Task: estimate the r2SCAN meta-GGA result for tetragonal Al₈NP₇ (P-4m2) (at 3 GPa).
Answer: unit-cell parameter a 7.477 Å, cell length c 5.243 Å, ρ_calc 2.531 g cm⁻³, average nearest-neighbor distance ⟨d_NN⟩ 2.206 Å, shortest Al–neighbor distance in the first coordination shell 1.969 Å and maximum distance from Al to its first-shell neighbors 2.359 Å